formula, space group, theory, relative energy of the rutile phase [meV/atom]
CaCl2, Pbca, DFT (r2SCAN), -4
Br2Sr, "Pnma, No. 62", DFT (r2SCAN), 30